ab initio molecular dynamics (r2SCAN, at a learned potential's melting point) run on Sr2Pt2Al (space group Immm), temperature: melting, phases: both finished: volume of the solid at the calculated melting point from ab initio molecular dynamics = 25.04 Å³/atom